Calculations on Re substituting for Al in L12 TiAl3 (Pm-3m) (1 in 24) with vdW-DF2 (remark: doubtful: it includes the strain energy of another functional's geometry) yield a substitution energy E$_{sub}$ of -0.45 eV.